Hg3SSe2 in No. 156, uniaxial strain ε = -2.4% along [11-20] by GAM (remark: without LO-TO splitting) -> highest zone-center phonon frequency 236 cm⁻¹